{"formula": "non-crystalline In–Ga–Zn oxide with [In]:[Ga]:[Zn] = 1:1:4", "case": "In atom (with a share of the trapped electrons; neighbours O at 2.04, 2.10 and 2.16 Å; nearest metal In at 2.77 Å; 2.69 Å from the defect) at interstitial H (charge -1; as a hydroxyl; nearest metals Zn at 2.5 Å, Zn at 2.5 Å, In at 2.7 Å, Zn at 2.7 Å and Zn at 2.8 Å)", "xc": "LAK ΔSCF on r2SCAN geometries", "remark": "not checked against measurements; a learned potential made the glass; metals trap two of the electrons, and in HSE06 such forms are almost never as stable as charge +1; includes a lasting rearrangement of the glass; without the cell's charged background, about 0.2 eV higher per unit of positive charge", "core-level In 3d binding-energy shift (relative to its element's mean in the defect-free film) [eV]": -0.28}
{"formula": "4H-silicon carbide", "case": "B(C)-Cl(C) complex, 4H polytype, charge -2, on the C site with 4 Si at 1.88 to 1.90 Å and the C site with 4 Si at 1.89 Å, atom: B with 4 Si at 1.86 to 1.92 Å, part of the defect", "xc": "r²SCAN", "Bader charge of B (ground state) [e]": -2.63}
{"formula": "reaction ZrI4* → ZrI3* + I* on Al-terminated D023-ZrAl3(110)", "xc": "rev-vdW-DF2", "Zr-I distance in the transition state (breaking bond) [Å]": 4.11, "magnitude of the transition state's imaginary frequency (rigid slab) [cm-1]": 26, "net Bader charge on the adsorbate in the transition state [e]": -1.14, "zero-point correction to the forward barrier [eV]": -0.01}
{"formula": "a Si vacancy near the interface of SiO2 on the polar faces of 4H-SiC (model 3)", "case": "0.6 Å into the 4H-SiC from interface 1, the Si face, (0001), of 4H-SiC against SiO2, at a site bonded to 3 C + 1 O", "xc": "r²SCAN", "remark": "one site in one model; the defect moves or rebonds away from this site; includes a wider rearrangement of the stack; the same calculation in HSE06 missed its lab check", "effective correlation energy U (charge -1) [eV]": -0.26}
{"formula": "gas-phase dissociative attachment (e + Fe(CO)4(PF3) → PF3 + Fe(CO)4⁻)", "xc": "r2SCAN-D4//ωB97X-D3(BJ)", "remark": "not checked against measurements; the double hybrid and the other functionals disagree", "thermochemical threshold energy at 0 K [eV]": -0.81}
{"formula": "amorphous In-Ga-Zn oxide (In:Ga:Zn = 3:2:1)", "case": "In atom (bonded to 6 O; 3.49 Å from the defect) at an O vacancy holding one H (charge +1; as H on metal; the missing O was bonded to 1 In, 2 Ga and 1 Zn; nearest metals Ga at 1.9 Å, In at 2.4 Å, Zn at 2.5 Å, Ga at 2.6 Å and Ga at 3.5 Å)", "xc": "LAK on r2SCAN geometries", "remark": "such values missed their lab check, which had only other elements; a learned potential made the glass; the sign means little, as η is near 1", "quadrupole coupling C_Q of ¹¹⁵In [MHz]": -177}
{"formula": "amorphous InGaO_x (In/Ga = 1/1)", "case": "O atom (bonded to 1 In and 2 Ga; 2.38 Å from the defect) at interstitial H (charge -1; as H on metal; nearest metals Ga at 1.8 Å, In at 1.9 Å, In at 3.0 Å, In at 3.6 Å and In at 3.7 Å)", "xc": "r²SCAN", "remark": "such values missed their lab check; a learned potential made the glass; usually not the lowest form at this charge; includes a lasting rearrangement of the glass", "quadrupole coupling C_Q of ¹⁷O [MHz]": 6.54, "field-gradient asymmetry η": 0.31}
{"formula": "titanium disilicide (TiSi2)", "sg": "Cmcm, #63", "case": "vacancy-mediated Nb diffusion, on Ti's site, paired with a vacancy of Ti, axes a < c < b", "xc": "r²SCAN", "Bader charge of Nb (in the lowest state) [e]": 0.93, "magnetic moment of Nb (in the lowest state) [μB]": 0, "relaxation volume (in the lowest state) [Å³]": -3.3, "shortest Nb-Si distance (in the lowest state) [Å]": 2.59, "shortest Nb-Ti distance (in the lowest state) [Å]": 3.33}
{"formula": "pristine rutile SnO2(110)", "case": "etch step *OH + *OH → *O + H2O(g) (H2O forming from OH and a neighbouring OH; once the site has reacted with 2 HF), 1.29 nm² cell", "xc": "HSE06-D3(BJ)//r2SCAN+rVV10", "remark": "not checked against measurements; sensitive to the slab's thickness; the initial surface may have a lower form", "reaction energy (to the separated products) [eV]": 3.57, "reaction energy (to the adsorbed products, before desorption) [eV]": 1.53}
{"formula": "the aqueous cleavage of the Si-O bond of SiH2(GeH3)-OH (a cluster model of SiGe) by HF", "case": "3 further explicit waters, etchant at 1 mol/L, associative path", "xc": "LC-ωPBE-D3(BJ)/SMD//B3LYP-D4", "remark": "this method missed its lab check", "Gibbs energy of the reactant complex relative to the separated reactants (25 °C) [kJ/mol]": 21.4, "Gibbs energy of the first intermediate relative to the separated reactants (adduct, 25 °C) [kJ/mol]": 57.4, "Gibbs energy of the second intermediate relative to the separated reactants (adduct, 25 °C) [kJ/mol]": 11.5, "Gibbs energy of the product complex relative to the separated reactants (25 °C) [kJ/mol]": 13.8}
{"formula": "TiO2 glass", "case": "one triplet O2 molecule, at one cell's lowest site, centred 2.29 Å from the nearest atom of the undisturbed glass, closest contact O to O 2.48 Å", "xc": "PBE0-D3(BJ) on r2SCAN+rVV10 geometries", "remark": "not checked against measurements; a learned potential made the glass; bonds of the glass change; the search can miss sites where the gas takes an electron or reacts", "solution energy (from the free gas, negative if bound) [eV]": 1.25}
{"formula": "tungsten mononitride (WN)", "sg": "Pm-3m, #221", "case": "C(i), under 1 bar each of CH4 and H2, if no compound forms", "xc": "r2SCAN+rVV10 on rescaled r2SCAN geometries", "remark": "not checked against measurements", "log10 of the solubility in C atoms per host atom (100 °C)": -8.9, "log10 of the solubility in C atoms per host atom (400 °C)": -3.0}
{"formula": "splitting of the Ti–N bond of Ti(OH)3-NHTi(OH)3 (a molecular model of the oxidised surface of titanium nitride) on reaction with HBr in water", "case": "3 further explicit waters, etchant at 1 mol/L, its parts already together, a path on which the metal first binds the new group", "xc": "ωB97M-V/SMD//B3LYP-D4", "remark": "this method missed its lab check; includes the metal's uptake of water; the metal may hold too few waters; forms with a further bridge, which can be much lower, were left out", "Gibbs energy of the reactant complex relative to the separated reactants (25 °C) [kJ/mol]": -63.7, "Gibbs energy of the first transition state relative to the separated reactants (Ti-Br forms, 25 °C) [kJ/mol]": -47.2, "Gibbs energy of the intermediate relative to the separated reactants (with the bond whole and a new group other than water on the metal, 25 °C) [kJ/mol]": -55.7, "Gibbs energy of the product complex relative to the separated reactants (25 °C) [kJ/mol]": -112.0}
{"formula": "Si on Hf's site near the interface of Hf0.5Zr0.5O2/SiO2 on Si(001)", "case": "0.8 Å into the amorphous SiO2 from interface 2, the first interface of SiO2 with Hf0.5Zr0.5O2, at a site bonded to 5 O", "xc": "HSE06", "remark": "one site in one model; includes a wider rearrangement of the stack; not converged with the cell's size; this method missed its lab check", "effective correlation energy U (charge -1) [eV]": -1.72}
{"formula": "gas-phase dissociative electron attachment e⁻ + SbH(iPr)2 → SbH(iPr) + iPr⁻", "xc": "r2SCAN-D4//ωB97X-D3(BJ)", "remark": "not checked against measurements", "thermochemical threshold energy at 0 K [eV]": 2.34}
{"formula": "bare wurtzite ZnO(10-10)", "case": "ordered monolayer of the alcohol C12H26O (R-OH → RO* + H*, R = dodecyl, H* on a surface anion)", "xc": "BEEF-vdW on rev-vdW-DF2 geometries", "remark": "not checked against measurements; a small difference, which magnifies errors; at one density or more, protons moved, so the layer isn't quite the equation's product", "reaction energy per added molecule (on going from 2.98 to 3.98 per nm², negative if favourable) [eV]": -2.2, "reaction energy per added molecule (on going from 3.98 to 4.47 per nm², negative if favourable) [eV]": -1.4}
{"formula": "pre-abstraction complex for Al(CH3)2Cl + O → Al(CH2)(CH3)Cl + OH (gas phase)", "case": "triplet", "xc": "PBE0-D3(BJ)//ωB97X-D3(BJ)", "remark": "not checked against measurements", "enthalpy at 298 K relative to the separated reactants [kJ/mol]": -151.0}
{"formula": "an extra He atom in amorphous Ti37Al27C36", "case": "mean over cells, without zero-point energy", "xc": "r²SCAN", "remark": "not checked against measurements; a site's energy may be too low, if the glass itself settled; a cell of the glass isn't fully settled; the settled glass's own saddles weren't calculated, which makes the barrier unsure; a most stable site has a host atom moved to another place, and a lower one may have been missed; for H in metallic glasses such barriers are mostly above the measured ones; a learned potential made the glass", "activation energy of diffusion [eV]": 1.42}
{"formula": "A-lanthana", "case": "Co(La), charge +3, spin 5/2, about Cs symmetry, nucleus: La with 7 O at 2.34 to 2.72 Å, 3.99 Å from the atom with the most spin, mean of 2 alike", "xc": "DD-PBE0 on HSE06 geometries", "remark": "hardly checked against measurements for such a metal; a lower, rearranged state exists; the isotropic part lacks core polarization", "isotropic ¹³⁹La hyperfine coupling a [MHz]": 3.58, "axial ¹³⁹La hyperfine coupling b (A∥ = a + 2b) [MHz]": 1.05}
{"formula": "α-Al2O3", "sg": "R-3c", "case": "Ca on Al's site next to Ca on Al's site, in its lowest form at each charge", "xc": "HSE06", "remark": "the supercell may bias an open shell's anisotropy; not checked against measurements", "slope of the formation energy with tensile biaxial strain in the (001) plane (charge -1, Fermi level at the valence band top) [meV/%]": -824, "slope of the formation energy with tensile strain under uniaxial stress along [100] (charge -1, Fermi level at the valence band top, minimum over orientations) [meV/%]": -339, "slope of the formation energy with tensile strain under uniaxial stress along [100] (charge -1, Fermi level at the valence band top, maximum over orientations) [meV/%]": -254}
{"formula": "rhombohedral BaTiO3", "sg": "R3m", "case": "Ta on Ba's site", "xc": "HSE06", "remark": "spin-orbit coupling matters here, and is left out; less sure for a partly filled d or f shell; the host's gap is unsure", "transition level above valence band (+3/+2) [eV]": 3.28, "transition level below conduction band (+3/+2) [eV]": 0.88}
{"formula": "β-Si3N4(0001) functionalized with NH2 at 6.0/nm² and NH at 6.0/nm²", "case": "band of the antisymmetric N-H stretch of hydrogen-bonded NH2 bonded to Ru and Si (one mode per cell) at the reacting site after the step Ru(chd)(CO)3 → Ru(chd)(CO)2* + CO (chd = 1,3-cyclohexadiene), 1.5 nm² cell", "xc": "GGA-PBEsol", "remark": "the product may have lower forms", "mean length of the stretching bonds [Å]": 1.031}
{"formula": "Zn+Sn co-substituted AlN in the zinc blende structure (cation site fractions: Zn 8.33%, Sn 8.33%)", "case": "stress-free, one quasi-random Al40Zn4Sn4N48 cell", "xc": "GGA-PBEsol", "remark": "not checked against measurements", "energy relative to the wurtzite phase [meV per formula unit]": 17.5}
{"formula": "bilayer of GaSe-type In2SeTe (Se-In-In-Te from the bottom) sliding from AbbA BaaB to AbbA CbbC stacking", "case": "sites lettered from the bottom, anions in capitals", "xc": "r2SCAN+rVV10", "lattice constant (fixed at the lone layer's) [Å]": 4.154}